First-principles data

| Compound | Symmetry | Case | Method | Remark | Result |
|---|---|---|---|---|---|
| reaction AlH(Me-amd)* → Al(Me-amd)* + H* on Al/Ir-terminated IrAl(110) | - | Me-amd: N,N'-dimethylacetamidinate | harmonic transition-state theory on r2SCAN+rVV10//rev-vdW-DF2 | the same calculation in rev-vdW-DF2 missed its lab check on barriers | log₁₀(k_−1/s⁻¹), reverse step, per site with θ = 1 for each reacting adsorbate, T = 300 °C 11.4 |
| dissociative electron attachment to gas-phase SeI4 yielding SeI3⁻ + I | - | - | ωB97M-V//ωB97X-D3(BJ) | not checked against measurements | thermodynamic energy threshold E_thr at 0 K -3.39 eV |
| β-Si3N4 | P63/m | V_Si-H_i pair, charge -3, atom: N with 2 Si at 1.62 Å, 1.9 Å from the defect | r2SCAN ΔSCF | such values missed their lab check | nitrogen 1s core-electron binding energy minus its value at the same site in the defect-free lattice -4.02 eV; N 1s binding energy minus its site-averaged value in the defect-free lattice -3.92 eV; initial-state term of ΔE_B(N 1s) (defective minus perfect crystal, same site) -3.87 eV; final-state term of the N 1s CLS (referenced to the equivalent site in the defect-free bulk) -0.15 eV |
| HfF4(100) + 1 HfF4 unit | - | reaction Hf* + F* + Hacac(g) → Hf(acac)* + HF(g) at the added Hf atom (originally bonded to 6 F), 1.52 nm² cell | r2SCAN+rVV10 | not checked against measurements | reaction energy of ligand uptake -1.03 eV |
| the gas-phase reaction Cu(acac)(PMe3) → Cu(acac) + PMe3 | - | acac: acetylacetonato | a collision-limit estimate on CCSD(T)//PBE0-D3(BJ) | not checked against measurements | upper-limit estimate of log10(k_∞ / s⁻¹) at T = 200 °C -1.6; upper-limit estimate of log10(k_∞ / s⁻¹) at T = 300 °C 1.8; upper-limit estimate of log10(k_∞ / s⁻¹) at T = 400 °C 4.1 |
| 4H-NdLuO3 | - | stress-free | HSE06 on r2SCAN+rVV10 geometries | not checked against measurements; the 4H hexagonal cell is probably only metastable; the 4H hexagonal cell is partly reconstructed; the 4H hexagonal cell's phonons weren't tested | energy relative to perovskite 514.1 meV per formula unit |
| single Se atom on a freestanding 1H-WS2 monolayer with one S vacancy in the top surface | - | - | transition-state theory on r2SCAN+rVV10 | not checked against measurements; bonds of the sheet break open; the guest pulls one of the sheet's atoms from its place; the atom probably desorbs more easily than it passes; rough, by a factor of ten or more; no tunnelling | log10 of the rate of crossing the barrier through the sheet in s⁻¹ (from where it lands from above, 25 °C) -128.7; log10 of the prefactor for crossing the barrier through the sheet in s⁻¹ (from where it lands from above, 25 °C) 12.4; log10 of the rate of crossing the barrier through the sheet in s⁻¹ (from where it lands from above, 400 °C) -50.1; log10 of the prefactor for crossing the barrier through the sheet in s⁻¹ (from where it lands from above, 400 °C) 12.4 |
| gaseous AsH2Ph | - | - | PBE0-D3(BJ) | - | As-L bond length (L bound through H) 1.520 Å; As-L bond length (L bound through C) 1.954 Å; IAO atomic charge at the As center 0.21 e; q(As) of the central atom from Bader analysis 0.85 e |
| pristine Cu(111) | - | reaction [C2H5S]* + HfCp(NMe2)3 → NMe2* + [C2H5S]Hf(C5H5)(NMe2)2 (HfCp(NMe2)3 = (cyclopentadienyl)tris(dimethylamido)hafnium) at a full inhibitor layer of ethanethiol (bound by EtSH → C2H5S* + ½ H2; 6.1 per nm²), 1.48 nm² cell | optB88-vdW//r2SCAN+rVV10 | not checked against measurements; a surface atom is drawn up, over an unknown barrier | reaction energy to the adsorbed products, relative to the separated reactants 1.44 eV |
| beta-Ta2H | - | r2SCAN structure, axes a < b < c | r2SCAN+SOC + Boltzmann transport with a constant relaxation time | the same calculation in r2SCAN missed its lab check on Hall coefficients for a constant mean free path | low-field Hall coefficient R_0 for H ∥ a at T = 295 K 1.34 ×10⁻¹⁰ m³/C; ordinary Hall coefficient R_0 at 295 K in a weak field parallel to b (negative for electron-like carriers) 0.766 ×10⁻¹⁰ m³/C; initial slope dρ_H/dB of the ordinary Hall resistivity at 295 K for B ∥ c (negative if electron-like) 0.287 ×10⁻¹⁰ m³/C; direction-averaged ordinary low-field Hall coefficient R_H at 295 K (negative for electrons) 0.797 ×10⁻¹⁰ m³/C |
| gaseous WCl5(OH2) | - | name: aquapentachlorotungsten | PBE0-D3(BJ)//ωB97X-D3(BJ) | not checked against measurements; a structure keeps a stray imaginary mode | AIE 8.13 eV |
| polar orthorhombic (Pca21) ZrO2 with Ti on 12.5% of the cation sites | - | stress-free, one quasi-random Zr28Ti4O64 cell, single domain, axis 1 the long one and 3 along the polarization as counted from fluorite | r2SCAN meta-GGA | not checked against measurements | elastic stiffness constant C44 77 GPa; elastic stiffness constant C55 56 GPa; elastic stiffness constant C66 102 GPa |
| a-InGaO (In:Ga = 1:2) | - | O atom (neighbours Ga at 1.85 Å (which has 5 O), Ga at 1.85 Å (4 O), Ga at 1.98 Å (5 O)), defect-free, quenched sample 2 | r2SCAN meta-GGA | not checked against measurements; a learned potential made the glass | initial-state ΔBE(O 1s) vs. the O mean in the defect-free film 0.04 eV |
| an isolated pair of neutral Ne and W atoms | - | lowest electronic state found, relative to the separate atoms | scalar-relativistic ωB97M-V | not checked against measurements; lacks spin-orbit coupling, which matters here | interaction energy at a separation of 1.4 Å 13.56 eV; interaction energy at a separation of 1.5 Å 8.538 eV; interaction energy at a separation of 1.6 Å 5.405 eV; interaction energy at a separation of 1.8 Å 2.299 eV; interaction energy at a separation of 2 Å 1.148 eV; interaction energy at a separation of 2.2 Å 0.693 eV |
| am-Al2O3 with a surface OH concentration of 7.2 per nm² | - | surface Al atom (bonded to 6 O; 3.5 Å below the adsorbate-free surface's top heavy atom) beside intact adsorbed CH2, coverage 0.90 per nm² | r2SCAN ΔSCF on r2SCAN+rVV10 geometries | one small patch, and a learned potential made the glass; the surface is metastable, as it has a lower form; its calibration, in a metal, may not carry over; at best metastable, as a reacted form is lower; a bond of the surface opens | Al 2p3/2 binding energy (referenced to the vacuum level of the adsorbate-free surface, calibrated to one measured line) 79.18 eV |
| zinc-blende Si0.5Ge0.5 | - | Si_i, an ordered alloy, charge -1, spin 1/2, about C1 symmetry, nucleus: Si with 4 Si at 2.35 to 2.46 Å and 1 Ge at 2.53 Å, part of the defect, 2.53 Å from the atom with the most spin | r2SCAN on HSE06 geometries | the state is in doubt; probably depends on the cell's size; the isotropic part lacks core polarization | ²⁹Si isotropic hyperfine coupling constant 26.6 MHz; b(²⁹Si) (A∥ = a + 2b) 0.90 MHz |
| pristine W(100) | - | one impact of a neutral 25 eV He atom, incident along the normal, on a line that passes 1.27 Å from W at the top and 1.01 Å from W 1.5 Å below the top, slab at 0 K, depths below the host's highest atom, negative above it | r2SCAN molecular dynamics | one trajectory, not a mean | projectile kinetic energy at 0.4 fs 24.96 eV; projectile kinetic energy at 2.2 fs 24.84 eV; projectile kinetic energy at 4.1 fs 24.55 eV; projectile kinetic energy at 6 fs 23.76 eV; projectile kinetic energy at 8 fs 20.71 eV; projectile kinetic energy at 10.1 fs 17.90 eV |
| wurtzite GaN | P63mc | Mg on Ga's site next to a vacancy of Ga, charge -1, spin 3/2, about C1 symmetry, nucleus: Ga with 4 N at 1.89 to 1.96 Å, 1.89 Å from the atom with the most spin | HSE06 hybrid DFT | the isotropic part lacks core polarization | isotropic hf interaction constant a of ⁶⁹Ga -36.7 MHz; dipolar hyperfine coupling T(⁶⁹Ga) (A∥ = A_iso + 2T) 0.75 MHz |
| gas-phase dissociation YH(OEt)2⁻ → Y(OEt)2⁻ + H | - | - | ωB97M-V//ωB97X-D3(BJ) | not checked against measurements | E_diss at 0 K 2.66 eV |
| zinc-blende AlAs | F-43m | S_As, charge +1 | HSE06 (partly with r2SCAN force constants) + T-matrix | not checked against measurements; the defect's scattering is probably a little low; a weak resonance can come from the cell's size | resonant frequency of phonon–defect scattering 4.5 THz |
| pristine Ru(0001) | - | tetrakis(dimethylamido)titanium adsorbed on a full inhibitor layer of butanethiol (bound by BuSH → C4H9S* + ½ H2; 5.7 per nm²), 1.57 nm² cell | rev-vdW-DF2//r2SCAN+rVV10 | not checked against measurements | molecular ΔE_ads (negative for binding) -0.52 eV |
| the reaction Ta(CH3CH(CH2)CH3)F4* → Ta(CH3C(CH2)CH3)F4* + H* on Al-terminated Al3Ta(110) | - | - | optB88-vdW//rev-vdW-DF2 | this method puts whole depositions too far uphill | reaction energy for separately adsorbed reactants and products 0.50 eV |
| diamond cubic Si | Fd-3m | B on Si's site next to a vacancy of Si, net spin 0 μB at charge +1 and 1 μB at charge 0 | HSE06 hybrid DFT | such values missed their lab check | ΔE_rel at q = +1, initial geometry q = 0 0.17 eV; Huang-Rhys parameter for charge state +1, from the relaxed geometry of charge state 0 13; effective harmonic phonon energy of the q = +1 potential energy curve in the +1/0 configuration coordinate diagram 13 meV; ΔE_rel at q = 0, initial geometry q = +1 0.22 eV; Huang-Rhys parameter for charge state 0, from the relaxed geometry of charge state +1 17; effective harmonic phonon energy of the q = 0 potential energy curve in the +1/0 configuration coordinate diagram 13 meV |
| a-InZnO (In:Zn = 1:3) | - | O atom (bonded to 2 In and 2 Zn; 3.50 Å from the defect) at interstitial H (charge -1; as a hydroxyl; nearest metals Zn at 2.2 Å, Zn at 2.3 Å, In at 2.5 Å, In at 2.6 Å and In at 2.6 Å) | r2SCAN meta-GGA | not checked against measurements; a learned potential made the glass; it may ionize in a larger cell; metals trap two of the electrons, and in HSE06 such forms are almost never as stable as charge +1; includes a lasting rearrangement of the glass; without the cell's charged background, about 0.2 eV higher per unit of positive charge; with the core hole its sign may differ | initial-state ΔBE(O 1s) vs. the O mean in the defect-free film -0.29 eV; initial-state contribution to the O 1s binding energy shift, referenced to the same atom with no defect present -0.32 eV |